First-principles data

1. O interstitial near the amorphous HfO2/amorphous In2O3 interface, 0.0 Å inside amorphous HfO2 from interface 1, 1×Hf + 2×O bonding in charge state +2, 2×Hf + 1×In in charge state -2: HSE06 (remark: one site in one model; this method missed its lab check; includes rebonding) mass-weighted displacement ΔQ between the charge states (0/-2) 19.8 amu^½ Å